ZrNbRu2Si2 (Pm) (-1% biaxial strain in the (010) plane) was studied in PET-OMat-S (machine-learned potential), where its mean atomic volume equals 15.3 A^3/atom. Within GFN1-xTB (tight binding), Ga6AlAs7 (R3m) is found to have a mean atomic volume of 23.7 A^3/atom. La3GdPt4Bi4 (P-43m, no. 215) (+0.75% uniaxial strain along [001]) was studied in MACE-MPA-0 (machine-learned potential), where its mean atomic volume equals 27.5 A^3/atom. CaPdO2 (P4/mmm) was studied in DFT-PBEsol, where its mean atomic volume equals 12.5 A^3/atom.